Simulation summary

beta-Sn (I41/amd), Pb substituting for Sn, 3.12% Pb
functional: DFT (PBEsol)
mean density of states in a window of roughly ±0.4 eV centred on EF: 0.507 states/eV per atom

ScSbSe2Te (R3m)
functional: r2SCAN+D3(BJ)
V/N: 27.1 A^3/atom

InGa2PAs2(11-20) slab (P3m1), slab thickness = 4.1 Å
functional: PBE0
calculated minimum direct energy gap: 3.152 eV

PbGeCSi(11-20) slab (P3m1), slab thickness = 5.7 Å
functional: DFT (PBEsol)
average nearest-neighbor distance ⟨dNN⟩: 2.073 Å
geometric slab thickness excluding atomic radii: 4.678 Å
closest atom–atom distance: 1.770 Å

monoclinic silver carbonate(001) slab, slab thickness = 10.0 Å
functional: RPBE
VBM depth below vacuum: 5.83 eV

Mo6C5(110) slab (C2/m), slab thickness = 4.4 Å
functional: DFT (PBEsol)
average nearest-neighbor distance ⟨dNN⟩: 2.015 Å
geometric slab thickness excluding atomic radii: 3.161 Å
closest atom–atom distance: 1.956 Å

In2H2ClF3 (Fmmm)
functional: DFT (PBE)
V/N: 18.5 A^3/atom

MgCoGeO4 (Imma)
functional: DFT (PBE)
max. atomic spin moment ms: 2.537 Bohr magnetons